Q: What does r2SCAN give for the (10-1) Y4AlTe3 surface in P2/c (remark: on (10−1), with the saddle 0.15 eV below the gas)?
A: The r2SCAN NH3(g) dissociative chemisorption barrier is 0.00 eV.

Q: What does r2SCAN give for the (001) La4Au3Ge surface in Pmm2 (remark: on the first side of (001), with the saddle 0.07 eV below the gas)?
A: The r2SCAN NH3(g) dissociative chemisorption barrier is 0.00 eV.